DFT results

1. Ba3GaSb [C2/m]: r2SCAN+rVV10 elastic constant (C46) -4.9 GPa
2. Sc3As (scandium arsenide) [Cmcm]: DFT-r2SCAN elastic constant (C11) 140 GPa, elastic constant (C12) 43.7 GPa, elastic constant (C13) 51.5 GPa, elastic constant (C22) 117 GPa, elastic constant (C23) 49.5 GPa, elastic constant (C33) 145 GPa
3. Ti-Mo-Sn compound Ti2MoSn [P4/mmm]: DFT-r2SCAN elastic constant (C11) 220 GPa, elastic constant (C12) 123 GPa, elastic constant (C13) 107 GPa, elastic constant (C33) 226 GPa, elastic constant (C44) 74.2 GPa, elastic constant (C66) 60.7 GPa
4. CaCu5Ge2 [Immm]: DFT-r2SCAN elastic constant (C44) 14.1 GPa, elastic constant (C55) 52.2 GPa, elastic constant (C66) 38.9 GPa
5. Sr2Ti4O9F2 [C2/m]: DFT-r2SCAN elastic constant (C46) 5.4 GPa
6. Y-Co-Ga compound Y2CoGa3 [Cm]: DFT-r2SCAN elastic constant (C11) 143 GPa, elastic constant (C12) 56.0 GPa, elastic constant (C13) 31.5 GPa, elastic constant (C22) 160 GPa, elastic constant (C23) 54.1 GPa, elastic constant (C33) 143 GPa
7. Sr3Pt4As4 (strontium platinum arsenide) [Pmmm]: DFT-r2SCAN elastic constant (C44) 46.0 GPa, elastic constant (C55) 40.5 GPa, elastic constant (C66) 15.9 GPa
8. Co-Ru-Al compound CoRu2Al3 [P4/mmm]: DFT-r2SCAN elastic constant (C11) 311 GPa, elastic constant (C12) 135 GPa, elastic constant (C13) 138 GPa, elastic constant (C33) 342 GPa, elastic constant (C44) 133 GPa, elastic constant (C66) 145 GPa
9. BiGeSbO6 [P312]: DFT-r2SCAN elastic constant (C11) 307 GPa, elastic constant (C12) 138 GPa, elastic constant (C13) 101 GPa, elastic constant (C33) 191 GPa, elastic constant (C44) 77.2 GPa, elastic constant (C15) 27.0 GPa
10. TaPt9Ga2 [P4/mmm]: DFT-r2SCAN elastic constant (C11) 340 GPa, elastic constant (C12) 199 GPa, elastic constant (C13) 199 GPa, elastic constant (C33) 329 GPa, elastic constant (C44) 98.1 GPa, elastic constant (C66) 107 GPa
11. Cs2RbMnO4 (cesium rubidium manganese oxide) [Imm2]: r2SCAN+U elastic constant (C11) 43.2 GPa, elastic constant (C12) 18.7 GPa, elastic constant (C13) 11.4 GPa, elastic constant (C22) 47.8 GPa, elastic constant (C23) 19.2 GPa, elastic constant (C33) 38.7 GPa
12. Cu2ScO4 [C2/c]: DFT-r2SCAN elastic constant (C44) 63.5 GPa, elastic constant (C55) 88.4 GPa, elastic constant (C66) 76.7 GPa, elastic constant (C15) -31.2 GPa, elastic constant (C25) -5.3 GPa, elastic constant (C35) 15.2 GPa
13. Sr2CaWN4 (strontium calcium tungsten nitride) [Pmn21]: DFT-r2SCAN (remark: elastically unstable) elastic constant (C11) 114 GPa, elastic constant (C12) 77.3 GPa, elastic constant (C13) 61.4 GPa, elastic constant (C22) 129 GPa, elastic constant (C23) 75.2 GPa, elastic constant (C33) 80.8 GPa
14. Sc2Te3 [C2/m]: r2SCAN+rVV10 elastic constant (C46) 4.5 GPa
15. Ta-Nb-W compound Ta6NbW2 [C2/m]: DFT-r2SCAN elastic constant (C44) 62.6 GPa, elastic constant (C55) 71.6 GPa, elastic constant (C66) 68.8 GPa, elastic constant (C15) 0.6 GPa, elastic constant (C25) 2.4 GPa, elastic constant (C35) -0.9 GPa
16. Fe-Rh-Ir compound Fe3Rh2Ir4 [C2/m]: DFT-r2SCAN elastic constant (C44) 175 GPa, elastic constant (C55) 112 GPa, elastic constant (C66) 184 GPa, elastic constant (C15) 32.4 GPa, elastic constant (C25) 7.8 GPa, elastic constant (C35) -40.3 GPa